Simulation summary

## amorphous ternary oxide containing indium and gallium in a mole ratio of 1 to 2, O atom (bonded to 3 In and 1 Ga; 3.45 Å from the defect) at interstitial H (charge -1; as a hydroxyl; nearest metals In at 2.5 Å, In at 2.5 Å, In at 2.5 Å, Ga at 2.9 Å and Ga at 3.1 Å)
LAK on r2SCAN geometries results
remark: such values missed their lab check; a learned potential made the glass; metals trap two of the electrons, and in HSE06 such forms are almost never as stable as charge +1; includes a lasting rearrangement of the glass; the sign means little, as η is near 1
electric quadrupole coupling constant C_Q of the O-17 nucleus: -2.36 MHz

## amorphous ternary oxide containing indium and gallium in a mole ratio of 1 to 1, O atom (bonded to 2 In and 1 Ga; 3.20 Å from the defect) at an O vacancy (charge +2; the missing O was bonded to 3 In and 1 Ga; nearest metals In at 2.3 Å, Ga at 2.4 Å, In at 2.6 Å, In at 2.8 Å and In at 3.8 Å)
LAK on r2SCAN geometries results
remark: such values missed their lab check; a learned potential made the glass
electric quadrupole coupling constant C_Q of the O-17 nucleus: 4.39 MHz

## amorphous ternary oxide containing gallium and zinc in a mole ratio of 5 to 1, O atom (bonded to 3 Ga at 1.82 to 1.98 Å) (the lower in coupling of 2 such), defect-free quenched configuration #6
DFT (r2SCAN) results
remark: such values missed their lab check; a learned potential made the glass
electric quadrupole coupling constant C_Q of the O-17 nucleus: 5.21 MHz
η (EFG): 0.60

## amorphous mixed oxide of indium, gallium and zinc in the atomic proportions 1:3:2, O atom (bonded to 1 Ga and 2 Zn; 3.18 Å from the defect) at an O vacancy with one H 3.8 Å away (charge -1; as H on metal; the missing O was bonded to 3 Ga; the metals nearest to the vacant site are Ga at 1.4 Å, In at 2.1 Å, Zn at 2.4 Å, Ga at 3.3 Å and Ga at 3.4 Å)
DFT (r2SCAN) results
remark: such values missed their lab check; a learned potential made the glass; metals trap two of the electrons, and in HSE06 such forms are almost never as stable as charge +1
electric quadrupole coupling constant C_Q of the O-17 nucleus: 5.78 MHz
η (EFG): 0.54

## amorphous ternary oxide containing indium and gallium in a mole ratio of 1 to 5, O atom (neighbours Ga at 1.84 Å (which has 4 O), Ga at 1.89 Å (4 O), Ga at 1.95 Å (5 O); 2.71 Å from the defect) at an O vacancy (charge 0; the missing O was bonded to 3 Ga; nearest metals Ga at 1.5 Å, Ga at 1.8 Å, Ga at 2.4 Å, Ga at 2.9 Å and In at 3.6 Å)
HSE06 on r2SCAN geometries results
remark: such values missed their lab check; a learned potential made the glass
electric quadrupole coupling constant C_Q of the O-17 nucleus: 6.47 MHz
η (EFG): 0.37

## amorphous ternary oxide containing gallium and zinc in a mole ratio of 1 to 1, O atom (neighbours Ga at 1.83 Å (which has 4 O), Ga at 1.90 Å (4 O), Zn at 1.98 Å (4 O); 3.75 Å from the defect) at an O vacancy (charge 0; the missing O was bonded to 2 Ga and 2 Zn; nearest metals Ga at 1.2 Å, Ga at 1.6 Å, Zn at 2.4 Å, Zn at 2.4 Å and Zn at 3.4 Å)
DFT (r2SCAN) results
remark: such values missed their lab check; a learned potential made the glass
electric quadrupole coupling constant C_Q of the O-17 nucleus: 5.32 MHz
η (EFG): 0.07

## amorphous In-Zn oxide (In:Zn = 1:2), O atom (bonded to 2 In and 2 Zn; 3.54 Å from the defect) at interstitial H (charge -1; as a hydroxyl; nearest metals Zn at 2.2 Å, In at 2.5 Å, Zn at 2.5 Å, Zn at 2.6 Å and Zn at 2.7 Å)
HSE06 on r2SCAN geometries results
remark: such values missed their lab check; a learned potential made the glass; it may ionize in a larger cell; metals trap two of the electrons, and in HSE06 such forms are almost never as stable as charge +1; includes a lasting rearrangement of the glass
electric quadrupole coupling constant C_Q of the O-17 nucleus: 1.70 MHz

## amorphous mixed oxide of indium, gallium and zinc in the atomic proportions 1:4:1, O atom (bonded to 3 Ga; 2.95 Å from the defect) at an O vacancy holding one H (charge -1; as H on metal; the missing O was bonded to 1 In, 1 Ga and 1 Zn; nearest metals Zn at 2.2 Å, Ga at 2.2 Å, In at 2.5 Å, Ga at 2.8 Å and Zn at 3.1 Å)
HSE06 on r2SCAN geometries results
remark: such values missed their lab check; a learned potential made the glass; it may ionize in a larger cell; metals trap two of the electrons, and in HSE06 such forms are almost never as stable as charge +1; the sign means little, as η is near 1
electric quadrupole coupling constant C_Q of the O-17 nucleus: 4.00 MHz

## Ga2O3 (amorphous), O atom (bonded to 3 Ga; 3.81 Å from the defect) at an O vacancy holding two H (charge +2; as one H on metal and a hydroxyl; the missing O was bonded to 3 Ga; nearest metals Ga at 1.9 Å, Ga at 2.3 Å, Ga at 2.5 Å, Ga at 2.7 Å and Ga at 2.9 Å)
DFT (r2SCAN) results
remark: such values missed their lab check; a learned potential made the glass
electric quadrupole coupling constant C_Q of the O-17 nucleus: 5.02 MHz
η (EFG): 0.26

## amorphous ternary oxide containing indium and gallium in a mole ratio of 3 to 1, O atom (bonded to 2 In and 1 Ga; 3.34 Å from the defect) at an O vacancy holding one H (charge +1; as H on metal; the missing O was bonded to 3 In and 1 Ga; nearest metals In at 2.1 Å, In at 2.1 Å, Ga at 2.4 Å, In at 2.6 Å and In at 3.6 Å)
LAK on r2SCAN geometries results
remark: such values missed their lab check; a learned potential made the glass
electric quadrupole coupling constant C_Q of the O-17 nucleus: 4.42 MHz

## amorphous ternary oxide containing indium and zinc in a mole ratio of 2 to 1, O atom (bonded to 3 In and 1 Zn; 2.87 Å from the defect) at interstitial H (charge +1; as a hydroxyl; nearest metals Zn at 2.4 Å, In at 2.5 Å, Zn at 2.5 Å, In at 2.9 Å and Zn at 3.1 Å)
LAK on r2SCAN geometries results
remark: such values missed their lab check; a learned potential made the glass
electric quadrupole coupling constant C_Q of the O-17 nucleus: 3.22 MHz

## amorphous In-Zn oxide (In:Zn = 1:5), O atom (bonded to 4 Zn; 3.29 Å from the defect) at an O vacancy (charge +2; the missing O was bonded to 1 In and 2 Zn; nearest metals In at 2.1 Å, Zn at 2.3 Å, Zn at 2.4 Å, Zn at 3.1 Å and Zn at 3.1 Å)
DFT (r2SCAN) results
remark: such values missed their lab check; a learned potential made the glass
electric quadrupole coupling constant C_Q of the O-17 nucleus: 4.11 MHz
η (EFG): 0.59

## amorphous In-Ga-Zn oxide (In:Ga:Zn = 5:1:6), O atom (bonded to 3 In; 2.86 Å from the defect) at interstitial H (charge -1; as H on metal; nearest metals Zn at 1.6 Å, In at 2.0 Å, In at 3.3 Å, In at 3.3 Å and Zn at 3.4 Å)
HSE06 on r2SCAN geometries results
remark: such values missed their lab check; a learned potential made the glass; usually not the lowest form at this charge
electric quadrupole coupling constant C_Q of the O-17 nucleus: 5.65 MHz

## amorphous mixed oxide of indium, gallium and zinc in the atomic proportions 4:1:1, O atom (bonded to 3 In and 1 Zn; 2.79 Å from the defect) at an O vacancy holding one H (charge -1; as H on metal; the missing O was bonded to 3 In; nearest metals In at 1.4 Å, In at 2.2 Å, In at 2.6 Å, In at 3.6 Å and Ga at 3.8 Å)
HSE06 on r2SCAN geometries results
remark: such values missed their lab check; a learned potential made the glass; metals trap two of the electrons, and in HSE06 such forms are almost never as stable as charge +1; includes a lasting rearrangement of the glass; the sign means little, as η is near 1
electric quadrupole coupling constant C_Q of the O-17 nucleus: 2.98 MHz

## amorphous mixed oxide of indium, gallium and zinc in the atomic proportions 1:1:2, O atom (bonded to 1 In, 1 Ga and 2 Zn; 2.43 Å from the defect) at interstitial H (charge -1; as H on metal; nearest metals Ga at 1.7 Å, In at 1.9 Å, Zn at 2.8 Å, Zn at 2.9 Å and Zn at 3.2 Å)
DFT (r2SCAN) results
remark: such values missed their lab check; a learned potential made the glass; usually not the lowest form at this charge
electric quadrupole coupling constant C_Q of the O-17 nucleus: 2.59 MHz
η (EFG): 0.75

## amorphous InGaZnO4 quenched at 3 K/ps, O atom (of a hydroxyl; neighbours Ga at 1.83 Å (which has 4 O), Zn at 1.97 Å (5 O); H at 1.002 Å; 1.0 Å from the defect) at interstitial H (charge -1; as a hydroxyl; nearest metals Ga at 2.4 Å, Zn at 2.4 Å, In at 2.5 Å, In at 2.8 Å and Ga at 3.3 Å)
HSE06 on r2SCAN geometries results
remark: such values missed their lab check; a learned potential made the glass; it may ionize in a larger cell; metals trap two of the electrons, and in HSE06 such forms are almost never as stable as charge +1; includes a lasting rearrangement of the glass
electric quadrupole coupling constant C_Q of the O-17 nucleus: 6.09 MHz
η (EFG): 0.56

## amorphous mixed oxide of indium, gallium and zinc in the atomic proportions 2:1:3, O atom (bonded to 2 In and 2 Zn; to 1 In and 3 Zn without the defect; 3.52 Å from the defect) at an O vacancy holding two H (charge +2; as one H on metal and a hydroxyl; the missing O was bonded to 1 Ga and 3 Zn; nearest metals Zn at 1.9 Å, Zn at 2.0 Å, Zn at 2.3 Å, Ga at 3.1 Å and Zn at 3.4 Å)
LAK on r2SCAN geometries results
remark: such values missed their lab check; a learned potential made the glass
electric quadrupole coupling constant C_Q of the O-17 nucleus: 1.88 MHz

## amorphous ternary oxide containing indium and gallium in a mole ratio of 2 to 1, O atom (bonded to 4 In at 2.09 to 2.30 Å), defect-free quenched configuration #6
HSE06 on r2SCAN geometries results
remark: such values missed their lab check; a learned potential made the glass
electric quadrupole coupling constant C_Q of the O-17 nucleus: 3.20 MHz

## amorphous ternary oxide containing indium and zinc in a mole ratio of 1 to 3, O atom (bonded to 4 Zn; 3.50 Å from the defect) at interstitial H (charge +1; as a hydroxyl; nearest metals Zn at 2.4 Å, Zn at 2.5 Å, Zn at 2.7 Å, In at 2.8 Å and Zn at 3.0 Å)
HSE06 on r2SCAN geometries results
remark: such values missed their lab check; a learned potential made the glass
electric quadrupole coupling constant C_Q of the O-17 nucleus: 3.03 MHz

## amorphous ternary oxide containing indium and zinc in a mole ratio of 1 to 1, O atom (bonded to 2 In and 3 Zn at 2.14 to 2.35 Å), defect-free quenched configuration #5
HSE06 on r2SCAN geometries results
remark: such values missed their lab check; a learned potential made the glass
electric quadrupole coupling constant C_Q of the O-17 nucleus: 1.85 MHz

## amorphous ternary oxide containing indium and zinc in a mole ratio of 5 to 1, O atom (bonded to 4 In at 2.10 to 2.42 Å), defect-free quenched configuration #6
DFT (r2SCAN) results
remark: such values missed their lab check; a learned potential made the glass
electric quadrupole coupling constant C_Q of the O-17 nucleus: 3.64 MHz
η (EFG): 0.75

## amorphous In-Ga-Zn oxide (In:Ga:Zn = 3:1:1), O atom (bonded to 2 In and 1 Ga; 2.44 Å from the defect) at an O vacancy holding one H (charge -1; as H on metal; the missing O was bonded to 4 In; nearest metals In at 2.1 Å, In at 2.1 Å, In at 2.5 Å, In at 2.6 Å and In at 2.8 Å)
HSE06 on r2SCAN geometries results
remark: such values missed their lab check; a learned potential made the glass; it may ionize in a larger cell; metals trap two of the electrons, and in HSE06 such forms are almost never as stable as charge +1
electric quadrupole coupling constant C_Q of the O-17 nucleus: 5.21 MHz

## amorphous mixed oxide of indium, gallium and zinc in the atomic proportions 3:2:1, O atom (bonded to 1 In and 2 Ga; 3.41 Å from the defect) at interstitial H (charge +1; as a hydroxyl; nearest metals Ga at 2.4 Å, In at 2.5 Å, In at 2.8 Å, In at 2.9 Å and In at 3.0 Å)
DFT (r2SCAN) results
remark: such values missed their lab check; a learned potential made the glass
electric quadrupole coupling constant C_Q of the O-17 nucleus: 5.03 MHz
η (EFG): 0.14

## amorphous mixed oxide of indium, gallium and zinc in the atomic proportions 10:1:1, O atom (bonded to 3 In; to 4 In without the defect; 3.42 Å from the defect) at interstitial H (charge +1; as a hydroxyl; nearest metals In at 2.7 Å, In at 2.7 Å, In at 2.9 Å, Zn at 3.1 Å and In at 3.1 Å)
DFT (r2SCAN) results
remark: such values missed their lab check; a learned potential made the glass
electric quadrupole coupling constant C_Q of the O-17 nucleus: 5.49 MHz
η (EFG): 0.69

## amorphous mixed oxide of indium, gallium and zinc in the atomic proportions 1:1:4, O atom (bonded to 1 In and 3 Zn at 1.89 to 2.23 Å), defect-free quenched configuration #6
HSE06 on r2SCAN geometries results
remark: such values missed their lab check; a learned potential made the glass
electric quadrupole coupling constant C_Q of the O-17 nucleus: -2.25 MHz

## amorphous In-Ga-Zn oxide (In:Ga:Zn = 1:2:1), O atom (bonded to 2 Ga and 1 Zn; 3.60 Å from the defect) at an O vacancy holding one H (charge -1; as H on metal; the missing O was bonded to 1 In, 1 Ga and 1 Zn; nearest metals Ga at 1.8 Å, Zn at 2.1 Å, In at 2.6 Å, Zn at 3.0 Å and Ga at 3.2 Å)
DFT (r2SCAN) results
remark: such values missed their lab check; a learned potential made the glass; it may ionize in a larger cell; metals trap two of the electrons, and in HSE06 such forms are almost never as stable as charge +1
electric quadrupole coupling constant C_Q of the O-17 nucleus: 5.49 MHz
η (EFG): 0.34